Calculated properties

DD-r²SCAN run on wurtzite GaN in P63mc, Li on Ga's site next to interstitial F, net spin 0 μB at charge +1 and 1 μB at charge 0 (remark: the same atoms are lower as another defect; the spin is unsure; may be a broken-symmetry spin state; the carrier's state changes on the way, so the curve is extrapolated; from an extrapolated curve; such barriers missed their lab check, and real ones can be far lower) finished: classical barrier to electron trapping by the defect in charge state +1, from configuration-coordinate curves = 2.16 eV, Marcus activation energy for electron capture by the defect in charge state +1 = 1.44 eV
rev-vdW-DF2 run on Mo(110) with no preadsorbed species, band of the symmetric Mo-N stretch of NH2 bonded to two Mo (one mode per cell) at the reacting site after the step NH3 → NH2* + H* (NH3 dissociates at a bond to H), supercell cross-section 1.1 nm² (remark: the product may have lower forms) finished: average bond length for the stretching mode = 2.172 Å
r²SCAN+rVV10 run on initially bare cubic TaN(100), after replacing 5.2 N per nm² by 2 O each, removal of one surface atom as NO(g), 0.77 nm^2 surface supercell (remark: not checked against measurements; a rebuilt layer, which a real surface needn't reach; an upper bound; r2SCAN+rVV10's magnetism here may be an artefact; the slab may be too thin; the starting surface has a lower form) finished: energy cost of removal at the easiest site found, with any ligands abstracted from the surface = 8.86 eV
HISS run on bixbyite In2O3 in Ia-3, point defect Te(O), spin state with total moment 0 μB for defect charge +2 and 1 μB for defect charge +1 (remark: one charge is never the lowest (negative U); this method missed its lab check) finished: charge-state transition level (2+/+) referenced to the VBM = 2.88 eV, charge-state transition level (2+/+) under the CBM = 0.66 eV
DFT-r2SCAN run on TiN in Fm-3m, cleavage through a sheet of Zr on Ti sites in the (100) plane, 2.79 Zr per nm² or 1 per 4 primitive cells of the plane, neutral cell, cut between atomic planes 2.12 Å apart, with Ti and N outermost on both sides (remark: not checked against measurements) finished: change in the work of rigid separation from the pure host value, per zirconium atom = -0.53 eV, peak tensile stress in unrelaxed cleavage = 29.7 GPa, relative change in peak traction with respect to the pure crystal = -7.4 %
r²SCAN+rVV10 run on hexagonal La2O3(0001), originally bare, with an adsorbed HBr density of 3.3 nm⁻², removal of one surface atom as H2O(g), 1.20 nm^2 surface supercell (remark: not checked against measurements; a rebuilt layer, which a real surface needn't reach; an upper bound) finished: energy cost of removal at the easiest site found, with any ligands abstracted from the surface = 2.76 eV
DFT-HSE06 run on silicon vacancy close to the interface between a SiO2 overlayer and 4H-SiC(11-20), 4H-SiC region, 2.3 Å from interface no. 1, 4 C in the site's first coordination shell (remark: one site in one model; shallow levels aren't counted; the defect moves or rebonds away from this site; its rebonding leaves an atom further out short of a bond; a broken-symmetry spin state) finished: stable charge state in the p-type limit (EF at the top of the 4H-SiC valence band) = 2 e, lowest-formation-energy charge state at the 4H-SiC conduction band minimum = -3 e
optB88-vdW//rev-vdW-DF2 run on surface reaction NH3(ads) + O(ads) → NH2(ads) + OH(ads) on Rh(111) bearing 11.9 preadsorbed O per nm², cell cross-section 1.01 nm^2 (remark: not checked against measurements) finished: ΔrE for separately adsorbed species = 0.93 eV